1. TiZn₁₅ (#187): r2SCAN plasma frequency 4.73 eV, root mean square (RMS) electron velocity on the Fermi surface 6.67 ×10⁵ m/s, ρ0 × λ 15.9 ×10⁻¹⁶ Ω m², smallest principal plasma frequency 3.75 eV, plasma frequency along the direction where it is highest 5.15 eV, figure of merit ρλ along the optimal transport axis 13.7 ×10⁻¹⁶ Ω m²
2. AgPdIrF₆ (#102): HSE06 theoretical energy band gap 1.57 eV